Simulation summary

## In2PdTi (Cmcm, orthorhombic)
r2SCAN results
indium 5p occupation number per atom: 2.3
barycentre of the filled part of the In 5p band referenced to the Fermi energy: -3.22 eV

## Au3In2Sb2 (C2/m)
r2SCAN results
antimony 5s occupation number per atom: 1.8
barycentre of the filled part of the Sb 5s band referenced to the Fermi energy: -9.51 eV
antimony 5p occupation number per atom: 3.4
barycentre of the filled part of the Sb 5p band referenced to the Fermi energy: -3.46 eV

## Nb2Rh4Zn3 (C2/m)
r2SCAN results
niobium 4d occupation number per atom: 4.3
barycentre of the filled part of the Nb 4d band referenced to the Fermi energy: -3.03 eV
rhodium 4d occupation number per atom: 8.4
barycentre of the filled part of the Rh 4d band referenced to the Fermi energy: -2.90 eV
zinc 3d occupation number per atom: 9.9
barycentre of the filled part of the Zn 3d band referenced to the Fermi energy: -7.43 eV

## GaNiPu (P-62m, hexagonal)
r2SCAN results
plutonium 6d occupation number per atom: 2.6
barycentre of the filled part of the Pu 6d band referenced to the Fermi energy: -2.85 eV
plutonium 5f occupation number per atom: 5.3
barycentre of the filled part of the Pu 5f band referenced to the Fermi energy: -1.28 eV
nickel 3d occupation number per atom: 8.8
barycentre of the filled part of the Ni 3d band referenced to the Fermi energy: -2.21 eV

## ReTiW (Cmcm, orthorhombic)
r2SCAN results
titanium 3d occupation number per atom: 2.9
barycentre of the filled part of the Ti 3d band referenced to the Fermi energy: -1.98 eV
tungsten 5d occupation number per atom: 5.0
barycentre of the filled part of the W 5d band referenced to the Fermi energy: -2.79 eV
rhenium 5d occupation number per atom: 6.1
barycentre of the filled part of the Re 5d band referenced to the Fermi energy: -2.44 eV

## CeClHI (P6_3mc, hexagonal)
r2SCAN+rVV10 results
cerium 5d occupation number per atom: 1.8
cerium 4f occupation number per atom: 1.2
barycentre of the filled part of the Ce 4f band referenced to the valence band edge E_v: -0.26 eV
hydrogen 1s occupation number per atom: 1.1
barycentre of the filled part of the H 1s band referenced to the valence band edge E_v: -3.30 eV
iodine 5p occupation number per atom: 5.2

## Hf4N8Sc3Ta (R-3m, rhombohedral)
r2SCAN results
scandium 3d occupation number per atom: 1.6
barycentre of the filled part of the Sc 3d band referenced to the Fermi energy: -4.32 eV
hafnium 5d occupation number per atom: 2.3
barycentre of the filled part of the Hf 5d band referenced to the Fermi energy: -4.96 eV
tantalum 5d occupation number per atom: 3.3
barycentre of the filled part of the Ta 5d band referenced to the Fermi energy: -4.18 eV

## CrRh8Pt2 (C2/m)
r2SCAN results
chromium 3d occupation number per atom: 4.8
barycentre of the filled part of the Cr 3d band referenced to the Fermi energy: -2.38 eV
rhodium 4d occupation number per atom: 8.2
barycentre of the filled part of the Rh 4d band referenced to the Fermi energy: -3.03 eV
platinum 5d occupation number per atom: 8.8
barycentre of the filled part of the Pt 5d band referenced to the Fermi energy: -3.83 eV